{"compound": "Mn2CoNi", "space_group": "I-4m2", "method": "DFT-HSE06", "remark": "doubtful", "volume [Å³ per atom]": 13.7}
{"compound": "Hf2 S1 Se5 Sn1", "space_group": "P3m1", "system": "[11-20] axis strained by +2.4%, remaining dimensions unchanged", "method": "rev-vdW-DF2", "energy relative to the unstrained cell [meV/atom]": 5.130, "uniaxial stress, positive in tension [GPa]": 2.625}
{"compound": "N3 Y1 Zr2", "space_group": "P-3m1", "method": "DFT-HSE06", "remark": "doubtful: it includes the strain energy of another functional's geometry", "formation energy [eV per atom]": -1.85}
{"compound": "Ge2 Pb1 Te3", "space_group": "Cm", "system": "+1% (001) biaxial strain", "method": "DFT-r2SCAN", "longest distance from Te to its first shell of neighbours [Å]": 3.660, "strain normal to the (001) plane [%]": -0.760}
{"compound": "Ge3 Si5", "space_group": "R3m", "system": "+0.8% [0001] uniaxial strain", "method": "DFT-PBEsol", "volume [Å³ per atom]": 21.1}
{"compound": "Al1 As1", "system": "+2% biaxial strain parallel to (111), zero out-of-plane strain", "method": "DFT-HSE06", "computed band gap [eV]": 2.16, "lab value": "unstrained Al1 As1 (F-43m): band gap = 2.15 eV (300 K)"}
{"compound": "CsRbMg2Bi2", "space_group": "P4mm", "method": "MACE-MPA-0 (machine-learned potential)", "remark": "without LO-TO splitting", "highest zone-center phonon frequency [cm⁻¹]": 210}
{"compound": "Hg1 O3 Sr2", "space_group": "R-3m", "method": "DFT-PBEsol", "bulk modulus [GPa]": 74}
{"compound": "Bi1 Ca1 Li1", "space_group": "I4/mmm", "method": "DFT-r2SCAN", "computed band gap [eV]": 0.00}
{"compound": "Al3 As2 P1", "space_group": "I-4m2", "system": "+1.6% biaxial strain parallel to (110), zero out-of-plane strain", "method": "DFT-PBEsol", "energy relative to the unstrained cell [meV/atom]": 5.731, "mean in-plane stress, positive in tension [GPa]": 2.579}
{"compound": "In3 O4 V1", "space_group": "Imm2", "method": "HISS", "remark": "doubtful", "mean electron effective mass [electron masses]": 0.37}
{"compound": "Ba1 In3 Zn1", "space_group": "I4mm", "method": "WC", "density of states within about 0.2 eV of the Fermi level [states/eV per atom]": 0.374}
{"compound": "Cs2 La2 S1 Se3", "space_group": "P3m1", "method": "GW (G₀W₀@r²SCAN)", "computed band gap [eV]": 3.43}
{"compound": "Al1 Ga1 Ir2", "space_group": "P4/mmm", "method": "BEEF-vdW", "bulk modulus [GPa]": 216}
{"compound": "N4 Nb1 Ta2 Zr1", "space_group": "Pmm2", "method": "DFT-PBEsol", "bulk modulus [GPa]": 328}
{"compound": "Ag2 Ni5", "space_group": "I4/mmm", "method": "DFT-PBEsol", "formation energy [eV per atom]": 0.13}